DFT results

Formula  Space group  Case  Functional  Remark  Result  observed
Pb3SSeTe  P3m1  (11-20) face, film thickness 8.9 Å  DFT (PBE)  -  conduction band minimum below the vacuum level 3.58 eV  -
Hg3S2Te  P3m1  (11-20) surface, 6.6 Å film  PET-MAD-S 1.6 (machine-learned potential)  -  specific surface energy 0.20 J/m^2  -
Zn2SSe  P3m1  (11-20) surface, 7.9 Å film  DFT-LDA  -  specific surface energy 0.51 J/m^2  -
Si3H  P-3m1  sheet, 1 layer  HSEsol  -  conduction band minimum below the vacuum level 3.56 eV  -
GeSe2  I-42d  (110) face, film thickness 15.0 Å  HSE06 hybrid DFT  -  calculated bandgap energy 2.34 eV  bulk GeSe2 (amorphous): optical gap = 2.2 eV (optical absorption)
ZrTi3O8  Cmmm  neutral Ti vacancy defect (site 2 of 2), supercell size: 24 atoms  DFT (PBEsol)  doubtful: the moment doesn't fit the electron count, so bands are partly filled on this k-mesh  M_tot per cell 3.645 μ_B; largest local magnetic moment (spin contribution) 0.740 μ_B  -
In4GaBi5  I-4m2  (100) face, film thickness 4.8 Å  DFT (PBE)  -  ionisation energy 4.39 eV  -
TaVN2  Cm  C-for-N substitution (site 2 of 6), 8.33% C-doped  LAK  -  near-Fermi-level density of states (DOS, window half-width ≈ 0.4 eV) 0.165 states/eV per atom  -
TiP-type HfP  P63/mmc  Se substituting for P (site 2 of 2), 1 in 16  r2SCAN+D3(BJ)-ATM+SOC  doubtful: it includes the strain energy of another functional's geometry  substitution energy E_sub 0.99 eV  -
SiGeC2  P-4m2  (100) face, H-terminated 11.0 Å slab  DFT (PBEsol)  -  ionisation energy 4.70 eV  -
MgCd2ZnO4  P3m1  -  DFT (PBEsol)  -  polycrystalline shear modulus in the Voigt-Reuss-Hill approximation 25.10 GPa; Young's modulus (Voigt–Reuss–Hill average) 70.08 GPa; C11 140.1 GPa; C12 87.71 GPa; C13 94.71 GPa; C33 190.4 GPa  -
InSb3Se4TeS  -  atomically thin sheet  DFT (PBE)  doubtful: it includes the strain energy of another functional's geometry  E_mix (reference: InSb3Se4Te2 and InSb3Se4S2 sheets of the same type) 23.14 meV atom⁻¹  -
Bi4AsTe4Cl  C2/m  -  PET-OMat-S+D3(BJ) (machine-learned potential)  -  mean atomic volume 31.4 Å³/atom  -
fcc Ti  -  (001) face, film thickness 12.2 Å  DFT (PBEsol)  -  near-Fermi-level density of states (DOS, window half-width ≈ 0.2 eV) 2.047 states/eV per atom  -
HfZrSi2  Pmn2_1  (100) face, film thickness 3.8 Å  DFT (PBE)  doubtful: it includes the strain energy of another functional's geometry  specific surface energy 1.89 J/m^2  -
W2MoSi6  Fmmm  neutral Si vacancy defect (next to 3 Mo, 5 Si and 2 W), supercell size: 27 atoms  r2SCAN meta-GGA  -  avg. 1NN radial relaxation around the defect (+ outward, − inward) 0.008 Å; maximum host-atom displacement Δr_max 0.107 Å  -
WMoN2  P3m1  neutral B in an interstitial position, supercell size: 36 atoms  DFT (PBE)  -  near-Fermi-level density of states (DOS, window half-width ≈ 0.4 eV) 0.571 states/eV per atom  -
Zr2O3Se  Pmm2  Hf-for-Zr substitution (next to 6 O), site fraction 1/8  DFT (PBE)  -  length of lattice vector a 3.987 Å; unit-cell parameter b 7.242 Å; length of lattice vector c 7.593 Å; average bond length at the dopant site (6 nearest neighbors) 2.135 Å; volume change per atom -0.238 %  -
TiMoN2  P-6m2  -  vdW-DF-cx  -  near-Fermi-level density of states (DOS, window half-width ≈ 0.4 eV) 0.330 states/eV per atom  -
Bi2Te3-type In2Te3  -  atomically thin sheet, 1 ML  PBE+D3(BJ)  -  E_vac − EF 5.30 eV  -
PdCoIr2Si8  Cmmm  -  MACE-MPA-0 (machine-learned potential)  -  incompressibility 168 GPa  -
WMoO6  Amm2  -  rev-vdW-DF2  -  formation energy per atom -2.14 eV per atom  -
Bi2Te3  R-3m  -  PBE+D3(BJ)  -  formation energy per atom -0.22 eV per atom  formation enthalpy = -18.7 kcal/mol (rhombohedral, 298 K)
AlB5O  C2/m  -  DFT (PBEsol)  -  formation energy per atom -0.53 eV per atom  -